Calculated properties

elementary step Al(C$_2$H$_5$)$_3$I* → Al(C$_2$H$_5$)$_3$* + I* on the Al/Cu-terminated η2-CuAl(001) surface, with cell axes ordered b < c < a by RPBE//rev-vdW-DF2 (remark: only an estimate, as no saddle converged) => activation energy (E$_a$) relative to the adsorbed reactant state 0.47 eV
S-for-anion substituted Pca21 Hf$_{0.5}$Zr$_{0.5}$O$_2$, 6.25% of the anion sites, stress-free, one quasi-random Hf16Zr16O60S4 cell, lowest unconstrained path found for polarization reversal in 32 formula units by HSE06 on r2SCAN+rVV10 geometries (remark: not checked against measurements; the path passes a structure below both polar states) => polarization switching barrier 22.6 meV per formula unit